Simulation summary

Compound & System & Method & Remark & ¹⁷O quadrupolar coupling constant C_Q [MHz] \\
\hline
amorphous 2:1:2 indium-gallium-zinc oxide & O atom (bonded to 1 Ga and 3 Zn; 3.54 Å from the defect) at interstitial H (charge -1; as a hydroxyl; nearest metals Zn at 2.4 Å, In at 2.5 Å, Zn at 2.6 Å, Zn at 3.0 Å and In at 3.0 Å) & HSE06 on r2SCAN geometries & such values missed their lab check; a learned potential made the glass; it may ionize in a larger cell; metals trap two of the electrons, and in HSE06 such forms are almost never as stable as charge +1; includes a lasting rearrangement of the glass; the sign means little, as η is near 1 & 3.33 \\
Ga-Zn-O in the amorphous phase (Ga:Zn at. ratio 2:1) & O atom (bonded to 1 Ga and 2 Zn; 2.89 Å from the defect) at an O vacancy (charge +2; the missing O was bonded to 3 Ga; nearest metals Ga at 2.7 Å, Ga at 2.7 Å, Ga at 3.3 Å, Zn at 3.3 Å and Ga at 3.3 Å) & LAK on r2SCAN geometries & such values missed their lab check; a learned potential made the glass & 4.42 \\